r²SCAN predicts that Ag3Ca4Cd (Im-3m) has a formation energy of -0.3 eV per atom.
r²SCAN gives a BrTl(10-10) slab (P6_3/mmc) (11.6 Å slab) a computed smallest direct gap of 2.757 eV. As measured, bulk BrTl (Pm-3m) has a smallest direct gap of 3.02 eV.
PET-OMAD-S (machine-learned potential) predicts that Cd3PbSSeTe2 (Fmmm) (remark: doubtful: the cell and its end members may not have kept one structure) has an energy of mixing from Pb4SSeTe2 and Cd4SSeTe2 in the Pmmm structure of -10.73 meV/atom.
r2SCAN+rVV10 gives the neutral point defect Mg_i in AlCaMgZn2 (I-4m2) (25 atoms/cell) a density of states within about 0.4 eV of the Fermi level of 0.402 states/eV per atom.
HLE17 gives a Pb2U(100) slab (Cmmm) (9.0 Å slab) (remark: doubtful) a density of states within about 0.2 eV of the Fermi level of 0.889 states/eV per atom, a spin polarisation near the Fermi level of 8.26 % and a largest spin moment on one atom of 2.819 μB.
vdW-DF-cx predicts that the (001) surface of VSnS4 (P21/c) (9.3 Å film) has a density of states within about 0.2 eV of the Fermi level of 0.377 states/eV per atom, a spin polarisation near the Fermi level of 14.71 % and a largest spin moment on one atom of 1.654 μB.
LDA gives AgInMnTe3 (P1) a computed widest gap near the Fermi level of 0.381 eV and a computed gap between filled and empty levels of 0.381 eV.
HSE predicts that a CaIrPtSi2(100) slab (P4/nmm) (8.2 Å slab) has a density of states within about 0.2 eV of the Fermi level of 0.381 states/eV per atom.